Simulation summary

Crystal & Space group & System & Method & Result & measured \\
\hline
ScAl$_7$N$_8$ & P3m1 & - & an optimally tuned hybrid & theoretical E$_g$ 6.0 eV & - \\
GaSn2Ge2 & I41/amd & - & r2SCAN+rVV10 & a-axis plasma frequency 3.75 eV; plasma frequency along the b axis 3.75 eV; Drude plasma frequency for E ∥ c 3.26 eV; largest principal plasma frequency 3.75 eV & - \\
BaSn$_2$O$_5$ & Pbam & wavelength: 266, thickness: 1000, diameter: 30, bias: 2, gap: HSE06, bands: semilocal & HSE06, with r2SCAN's spin-orbit correction & theoretical band gap energy E$_g$ of the photodiode material 3.22 eV & - \\
MgMn$_4$S$_5$ & I4/mmm & - & HSE & theoretical E$_g$ 3.0 eV & - \\
Zn$_2$SnSiP$_4$ & I$\bar{4}$ & - & r²SCAN & ρ 4.03 g/cm³; formation energy ΔE$_{cp}$ relative to the most competing phases 9 meV atom⁻¹; E$_{coh}$ 3.38 eV/atom & - \\
beryllium telluride (BeTe) & P4$_2$/mnm & - & HSE & theoretical minimum direct energy gap 2.90 eV & BeTe (zinc blende, F-43m): smallest direct gap 4.1 eV (300 K, optical reflection) \\
PtAlO$_2$ & R$\bar{3}$m & (01$\bar{1}$2)-oriented surface & r²SCAN & E$_{vac}$ − E$_F$ 4.8 eV & - \\
Mo$_2$O$_5$Cl$_2$ & Cmc2$_1$ & - & r²SCAN & bulk modulus B$_0$ 14 GPa & - \\
V$_6$O$_7$ & R$\bar{3}$ & - & r²SCAN & modulus of elasticity in shear 95 GPa; Young's modulus 242 GPa & - \\
tetragonal LiSr2AlBi2H2 & P-4m2 & - & HSE & HSE06 maximum zone-center phonon frequency without the non-analytical term correction 819 cm⁻¹; HSE06 integrated intensity of the strongest infrared band 5930 km/mol per formula unit; HSE06 total integrated infrared absorption intensity per unit volume 77.68 km/mol per Å³; strongest IR line intensity normalized to the sum of all IR intensities, calculated with HSE06 42 % & - \\
Ba2InUS6 & P21/c & - & r²SCAN & maximum on-site magnetic moment 1.20 μB; saturation magnetic polarisation J$_s$ 0.00 T; energy change from FM to the most stable non-FM ordering -4 meV per magnetic atom & - \\
Cs$_4$Te$_2$Se$_3$S & P1 & - & r2SCAN+rVV10 & bulk modulus B$_0$ 16 GPa & - \\